| formula | case | theory | remark | result |
|---|---|---|---|---|
| Si-N cleavage reaction in the SiN_x wet etch by aqueous H3PO4 (model cluster Si(NHSiH3)F2-NHSiH3) | with 3 extra explicit water molecules and 1 M etchant, via an associative route other than the lowest route identified | ωB97M-V/C-PCM//B3LYP-D4 | this method missed its lab check; ωB97M-V's Si-N barriers are far below those from measured etch rates | ΔG‡ at 25 °C (maximum rise in G from the reactants or any prior minimum) 49.5 kJ mol⁻¹ |
| the aqueous cleavage of the Si-N bond of Si(NH2)3-NHSiH3 (a cluster model of silicon nitride) by water (helped by H3PO4) | 3 further explicit waters, etchant at 1 mol/L, associative path | LC-ωPBE-D3(BJ)/SMD//B3LYP-D4 | this method missed its lab check; probably overstates the barrier, as another protonated group would leave first; ωB97M-V's Si-N barriers are far below those from measured etch rates | ΔG‡(25 °C, largest rise from reactants or any earlier minimum, incl. off-path) 89.7 kJ mol⁻¹; log10 of the pseudo-first-order Eyring rate constant per bond in s⁻¹ at 25 °C and 1 mol/L etchant -2.9 |